Calculated properties

r²SCAN run on Ti2Rh9Zn [P4/mmm], neutral Zn vacancy, 48-atom supercell finished: N(E) within ~0.4 eV of EF = 0.874 states/eV per atom
PBEsol run on MoIr3O8 [R-3], Cl atom occupying an O lattice site (next to 3 Ir), 1 of 16 replaced finished: N(E) within ~0.4 eV of EF = 0.371 states/eV per atom
TM run on Y2Ir3Zn [R-3m] finished: N(E) within ~0.4 eV of EF = 0.731 states/eV per atom
vdW-DF2 run on ZnAl5S8 [I-4m2], neutral Al vacancy (4-fold site), 28-atom supercell finished: N(E) within ~0.4 eV of EF = 0.212 states/eV per atom
HSE06 run on Ba6Ga5O [R-3c] (remark: doubtful: the average over energy may be far from the value at the Fermi level itself, and can even change the other way) finished: N(E) within ~0.4 eV of EF = 0.405 states/eV per atom
PBEsol run on FeIr4 [C2/m] finished: N(E) within ~0.4 eV of EF = 0.969 states/eV per atom, maximum local spin moment = 2.379 Bohr magnetons
r²SCAN run on ScZr3Sn2 [P-4m2] finished: N(E) within ~0.4 eV of EF = 0.807 states/eV per atom
HSE06 run on HfRuGa5 [P4/mmm], W substituting for Hf, 1 in 4 finished: N(E) within ~0.4 eV of EF = 0.301 states/eV per atom
MS1 run on Ni2AuGa [P4/mmm] finished: N(E) within ~0.4 eV of EF = 0.629 states/eV per atom
HISS run on Ta2CrCo3 [R-3m], Mn substituting for Co, 1 in 12 finished: N(E) within ~0.4 eV of EF = 0.486 states/eV per atom
WC run on SrGa2Al6 [P4/mmm], neutral antisite Al on the Ga sublattice, 36-atom supercell finished: N(E) within ~0.4 eV of EF = 0.415 states/eV per atom
r²SCAN+D3(BJ)-ATM+SOC run on Y4PtAl3 [Pmm2] finished: N(E) within ~0.4 eV of EF = 0.759 states/eV per atom